First-principles data

Ta5B2P [I4/mcm], (110) surface, outermost layer 2 Ta, subsurface B
functional: DFT-r2SCAN
vacuum work function: 3.4 eV

CaMgB14 [Imma], B vacancy, site 8h at 0 0.14 0.38
functional: r2SCAN with HSE06 band edges
transition level ε(2+/3+) measured from the VBM: 0.31 eV
transition level ε(2+/3+) measured down from the CBM: 1.46 eV
transition level ε(+/2+) measured from the VBM: 0.67 eV
transition level ε(+/2+) measured down from the CBM: 1.10 eV
transition level ε(0/+) measured from the VBM: 1.04 eV
transition level ε(0/+) measured down from the CBM: 0.73 eV

LaMgPdGe2 [I-4m2], (001) surface, outermost layer a half layer of Ge, subsurface La
functional: DFT-r2SCAN
vacuum work function: 4.0 eV

CdBeTe2 [I-42d], Al_Be center
functional: DD-RSH-CAM
transition level ε(−/+) measured from the VBM: 2.45 eV
transition level ε(−/+) measured down from the CBM: 0.56 eV

double perovskite La2ZnPtO6, Pt_La center, in the growth limit that most favours this defect
functional: r2SCAN with HSE06 band edges
remark: further charges may be stable
midgap formation energy: 2.74 eV

ZrSe3 [P2_1/m], (001) surface, outermost layer 2 Se, subsurface Zr
functional: r2SCAN+rVV10
change in distance of the outermost Se atoms from the slab midplane on relaxation: 0.01 Å

alpha′-Ag3In [Pm-3m], (110) surface, outermost layer a half layer of Ag, subsurface AgIn
functional: DFT-r2SCAN
change in distance of the outermost Ag atoms from the slab midplane on relaxation: -0.31 Å

Y5In2Bi2 [Cmce], dilute solid solution of nickel
functional: r2SCAN+rVV10
remark: it replaces In; with a chemical potential of -1.31 eV for the replaced atom
solution energy referenced to the solute's elemental chemical potential: -0.18 eV

InV0.25P0.75O4 [Cmcm], random alloy
functional: DFT-r2SCAN
atomic volume: 12 Å3/atom

MgGeN2 [Cm], Ge_N center, site 2a: 0.2 0 0.09
functional: r2SCAN with HSE06 band edges
remark: further charges may be stable
no. of unpaired e⁻ (charge +2): 1
no. of unpaired e⁻ (charge +1): 0.00
no. of unpaired e⁻ (charge 0): 1
no. of unpaired e⁻ (charge -1): 0.00

AgMgGaF6 [P-31c], F vacancy, in the growth that favours it most
functional: r2SCAN with HSE06 band edges
defect formation energy ΔHD,q (q = +1, EF = EV): 0.11 eV
defect formation energy ΔHD,q (q = 0, EF = EV): 3.09 eV
defect formation energy ΔHD,q (q = -1, EF = EV): 5.79 eV

FeRhSe2 [P-4m2]
functional: r2SCAN+rVV10
lattice strain on going from bulk to free-standing monolayer: -0.2 %
bulk interlayer spacing: 5.68 Å
nearest atom-pair distance across the interlayer gap: 3.66 Å

monticellite (CaMgSiO4) [Pnma], (010) surface, outermost layer a half layer of Mg, subsurface O, from the bulk band edges
functional: DFT-r2SCAN
electron affinity χ: 0.3 eV

RbNiBr3 [P6_3/mmc], (21-30) surface, outermost layer a half layer of Br, subsurface Br (out of RbBr), Rb (out of RbBr), a half layer of Br, 2 Ni, 2 Br, RbBr, RbBr, 2 Br and 2 Ni, from the bulk band edges
functional: DFT-HSE06
electron affinity χ: 3.5 eV

ilmenite ZnSnO3, Sb_Sn center
functional: DFT-HSE06
transition level ε(0/+) measured from the VBM: 3.34 eV
transition level ε(0/+) measured down from the CBM: 0.02 eV

Ca3BN3 [P4/mmm], Fe_Ca center, 1a (0, 0, 0), allowed μi giving the lowest defect ΔHf
functional: r2SCAN with HSE06 band edges
defect formation energy ΔHD,q (q = +2, EF = EV): 1.51 eV
defect formation energy ΔHD,q (q = +1, EF = EV): 1.34 eV
defect formation energy ΔHD,q (q = 0, EF = EV): 2.15 eV
defect formation energy ΔHD,q (q = -1, EF = EV): 3.74 eV
defect formation energy ΔHD,q (q = -2, EF = EV): 5.67 eV

Ni0.746Ir0.254 [Fm-3m], statistically disordered mixed crystal
functional: DFT-r2SCAN
heat of formation: 0.0 eV/atom

C18H6F6N2O4 [P2_1/c], V_F center, 4e (0.33, 0.02, 0.72)
functional: DFT-HSE06
remark: further charges may be stable
transition level ε(−/0) measured from the VBM: 2.76 eV
transition level ε(−/0) measured down from the CBM: 0.63 eV

CsYCdSe3 [Cmcm], Mg_Y center
functional: r2SCAN+rVV10 with HSE06 band edges
emission FWHM at 300 K for electron capture in charge state 0: 0.54 eV

Pd3Si0.5P0.5 [Pnma], statistically disordered mixed crystal
functional: DFT-r2SCAN
heat of formation: -0.6 eV/atom

Si, Fe migration by the interstitial mechanism, diamond-cubic, charge +1, unpaired electrons: 3
functional: DFT-r2SCAN
remark: The lowest form's or the saddle's largest moves, in the smaller cell and then in HSE06, add up to over 0.8 Å, so HSE06's value is less sure
ΔEm for three-dimensional migration: 0.60 eV

Sc3Ga5O12 [Ia-3d], Zr_Sc center
functional: r2SCAN with HSE06 band edges
remark: further charges may be stable
spectral width of the emission at T = 300 K (h⁺ capture, initial q = 0): 0.60 eV

Sr5Cd2Sb5F [Cmcm], (001) surface, ending in half a plane of Sb over Sr
functional: r2SCAN+rVV10
vacuum work function: 3.7 eV

ReB2-type RuB2, neutral V_B center, in the boron-rich limit
functional: DFT-r2SCAN
unrelaxed defect formation energy: 0.75 eV
change in net magnetisation: 0.0 μ_B